{"formula": "O vacancy with added NH near the interface of amorphous Al2O3 on bixbyite In2O3(001)", "case": "0.1 Å from interface 1 on the amorphous Al2O3 side", "xc": "TASK", "remark": "one site in one model; shallow levels aren't counted", "stable charge with the Fermi level at the VBM of bixbyite In2O3 [e]": 1, "stable charge with the Fermi level at the CBM of bixbyite In2O3 [e]": 0.00}